Crystal	Symmetry	Case	Theory	Remark	Result
K2CdSiTe4	-	(100) film, about 13 Å thick (on the ordered crystal's own axes), with Se for the outermost Te	HSE12s	-	electron affinity 3.49 eV
CuNb2O6	-	(100) film, ~11 Å thick, indexed on the ordered crystal's axes, outermost O replaced by S	HSE	-	net moment 0.11 μB per atom
Ta3WMo2	Cmmm, #65	(100) surface plane, 6.9 Å slab	HSE	-	calculated band gap 0.00 eV
Zr4AuIn3	P4/mmm, #123	-	r2SCAN+SOC	-	density of states within about 0.4 eV of the Fermi level 0.624 states/eV per atom
VMn2Al5	I4/mmm, #139	(100) surface plane, 9.5 Å slab	BEEF-vdW	-	density of states within about 0.2 eV of the Fermi level 0.437 states/eV per atom; spin polarisation near the Fermi level -21.08 %; largest spin moment on one atom 3.020 μB
Mg4Te3SO16	P-43m, #215	-	r²SCAN	-	mean electron mass 0.79 electron masses
AcZn2PN4	I-42m	-	r²SCAN	-	calculated widest gap near the Fermi level 1.842 eV; calculated gap between filled and empty levels 1.842 eV
In2CuGa	P4/mmm, #123	-	r²SCAN	doubtful: the cell and its end members may not have kept one structure	energy of mixing from In3Ga and Cu3Ga in the Pm-3m structure 179.0 meV/atom